When Rh_Mo in 3R-molybdenum disulfide [R3m] is calculated with HSE, the minimum Rh–S interatomic distance in charge state +1 is 2.31 angstrom, the magnitude of the Rh displacement from its lattice site for defect charge +1 is 0.27 angstrom, the minimum Rh–S interatomic distance in charge state 0 is 2.26 angstrom, the magnitude of the Rh displacement from its lattice site for defect charge 0 is 0.49 angstrom, the minimum Rh–S interatomic distance in charge state -1 is 2.26 angstrom and the magnitude of the Rh displacement from its lattice site for defect charge -1 is 0.58 angstrom.